[TASK on r2SCAN geometries] tin-doped AlSb (F-43m) with a dopant concentration of 2.7×10²⁰ atoms/cm³ (1.56% of the aluminum replaced), periodic array of neutral dopants, at the undoped r2SCAN+rVV10 lattice, no spin-orbit coupling (remark: not checked against measurements): calculated change in the band gap on doping (between the host-like band edges) = 0.011 eV
[TASK on r2SCAN geometries] hydrogen-doped rutile GeO2 (P42/mnm), 2.08% O-site substitution, 1.5×10²¹ cm⁻³, periodic array of neutral dopants, at the undoped r2SCAN lattice, no spin-orbit coupling (remark: the same calculation in HSE06 missed its lab check; dopant states pin the Fermi level, so the carrier count is an estimate): calculated change in the band gap on doping (between the host-like band edges) = 0.253 eV
[r2SCAN] cubic SrTiO3 (Pm-3m) doped with F on 4.17% of the O sites (2.1×10²¹ cm⁻³), periodic array of neutral dopants, at the undoped r2SCAN lattice, no spin-orbit coupling (remark: the same calculation in HSE06 missed its lab check; forms that distort the whole host were lower): calculated change in the band gap on doping (between the host-like band edges) = 0.209 eV
[r2SCAN] 4H-SiC (P63mc) with In on 0.781% of the C sites (3.8×10²⁰ cm⁻³), periodic array of neutral dopants, site beside 4 Si (hexagonal), at the undoped r2SCAN lattice, site symmetry 3m, no spin-orbit coupling (remark: not checked against measurements; another form is close in energy, and other methods may prefer it): calculated change in the band gap on doping (between the host-like band edges) = 0.043 eV
[r2SCAN] GaSb (F-43m) with a substitutional zinc concentration of 1.1×10²¹ cm⁻³ (6.25% of the gallium sublattice), periodic array of neutral dopants, at the undoped r2SCAN+rVV10 lattice, no spin-orbit coupling (remark: the same calculation in HSE06 missed its lab check): calculated change in the band gap on doping (between the host-like band edges) = 0.016 eV
[HSE06 on r2SCAN geometries] α-Ga2O3 (R-3c) with a 6.25% In fraction on the Ga sublattice (2.6×10²¹ cm⁻³), periodic array of neutral dopants, at the undoped r2SCAN lattice, no spin-orbit coupling (remark: this method missed its lab check): calculated change in the band gap on doping (between the host-like band edges) = 0.021 eV
[TASK on r2SCAN geometries] cubic SiC (3C, F-43m) doped with 7.6×10²⁰ cm⁻³ Se (1.56% of the C sites), periodic array of neutral dopants, at the undoped r2SCAN lattice, no spin-orbit coupling (remark: the same calculation in HSE06 missed its lab check): calculated change in the band gap on doping (between the host-like band edges) = -0.112 eV
[HSE06 on r2SCAN geometries] GaAs (F-43m) with a substitutional phosphorus concentration of 1.4×10²¹ cm⁻³ (6.25% of the arsenic sublattice), periodic array of neutral dopants, at the undoped r2SCAN lattice, no spin-orbit coupling (remark: this method missed its lab check): calculated change in the band gap on doping (between the host-like band edges) = 0.021 eV
[HSE06 on r2SCAN geometries] bromine-doped ZnTe (F-43m) with a dopant concentration of 5.6×10²⁰ atoms/cm³ (3.12% of the tellurium replaced), periodic array of neutral dopants, at the undoped r2SCAN+rVV10 lattice, no spin-orbit coupling (remark: this method missed its lab check): calculated change in the band gap on doping (between the host-like band edges) = -0.171 eV
[LAK on r2SCAN geometries] In2O3 (Ia-3) with Pb on 1.56% of the In sites (4.8×10²⁰ cm⁻³), periodic array of neutral dopants, site beside 6 O, at the undoped r2SCAN lattice, site symmetry 2, no spin-orbit coupling (remark: the same calculation in HSE06 missed its lab check; another form is close in energy, and other methods may prefer it): calculated change in the band gap on doping (between the host-like band edges) = -0.137 eV
[TASK on r2SCAN geometries] InN (P63mc) with Si on 6.25% of the In sites (2.0×10²¹ cm⁻³), periodic array of neutral dopants, at the undoped r2SCAN lattice, no spin-orbit coupling (remark: the same calculation in HSE06 missed its lab check): calculated change in the band gap on doping (between the host-like band edges) = -0.151 eV
[TASK on r2SCAN+rVV10 geometries] 2H-MoS2 (P63/mmc) with Te on 1% of the S sites (3.7×10²⁰ cm⁻³), bulk layered crystal, periodic array of neutral dopants, at the undoped r2SCAN+rVV10 lattice, no spin-orbit coupling (remark: the same calculation in HSE06 missed its lab check; other states lie between the host-like edges; the band edge that is followed isn't the host's outermost in this method): calculated change in the band gap on doping (between the host-like band edges) = -0.019 eV
[TASK on r2SCAN+rVV10 geometries] 2H-WS2 (P63/mmc) with Ti on 4.17% of the W sites (7.7×10²⁰ cm⁻³), bulk layered crystal, periodic array of neutral dopants, at the undoped r2SCAN+rVV10 lattice, no spin-orbit coupling (remark: not checked against measurements; its carriers just fill a band of the ordered array, and might be free in a random alloy): calculated change in the band gap on doping (between the host-like band edges) = -0.126 eV
[TASK on r2SCAN geometries] cadmium-doped AlP (F-43m) with a dopant concentration of 7.6×10²⁰ atoms/cm³ (3.12% of the aluminum replaced), periodic array of neutral dopants, at the undoped r2SCAN lattice, no spin-orbit coupling (remark: the same calculation in HSE06 missed its lab check): calculated change in the band gap on doping (between the host-like band edges) = -0.113 eV
[TASK on r2SCAN geometries] cubic SrTiO3 (Pm-3m) with Si on 6.25% of the Ti sites (1.0×10²¹ cm⁻³), periodic array of neutral dopants, at the undoped r2SCAN lattice, no spin-orbit coupling (remark: the same calculation in HSE06 missed its lab check): calculated change in the band gap on doping (between the host-like band edges) = -0.043 eV